First-principles data

formula  symmetry  method  result
Li8Nb8WMo9B54  P31m  r²SCAN  shear modulus 243 GPa; Young's modulus 557 GPa
Ba1 Ge2 Hg1 O6  P2_1  r²SCAN  energy of formation -1.8 eV/atom
C1 Ga1 Ta1  Pma2  r²SCAN  net moment 0.0 μB/atom
Nb4 S5  R3m  r2SCAN+rVV10  net moment 0.0 μB/atom